Au3 Pd2 Pt2 Rh1 (space group P2/m), under biaxial strain of -3% in the (001) plane by PBE -> cell parameter a 4.790 Å, unit-cell parameter b 2.743 Å, lattice constant c 9.722 Å, ρ 17.14 g/cm³, average nearest-neighbor distance 2.743 Å, shortest Au–neighbor distance in the first coordination shell 2.743 Å
Ge4 Ni3 Pd1 (space group Pm) by MACE-MPA-0 (machine-learned potential) -> atomic volume 14.4 Å3/atom
Ba1 Hf2 O6 Sr1 (space group P4/mmm), under biaxial strain of +2% in the (001) plane by PET-OMat-S+D3(BJ) (machine-learned potential) -> atomic volume 14.7 Å3/atom
O4 Ti1 Zr1 (space group Cmmm) by PBE -> longest Ti bond length in the first coordination shell 2.011 Å